Computed values

| compound | method | r(Cu–Cl) of the reacting bond in the first reactant [angstrom] | Mayer's bond order for the reacting copper-chlorine bond in the first-listed reactant | Hirshfeld charge q_Cu in reactant 1 [e] | second reactant's reacting Si–N bond length [angstrom] | Si–N Mayer bond order in the second reactant (reacting bond) | Hirshfeld atomic charge q(Si) in the second reactant [e] |
|---|---|---|---|---|---|---|---|
| gas-phase ligand exchange CuCl + Si(CH3)3(N(CH3)2) → Cu(N(CH3)2) + SiCl(CH3)3 | ωB97X-D3(BJ) | 2.08 | 0.94 | 0.42 | 1.74 | 1.07 | 0.41 |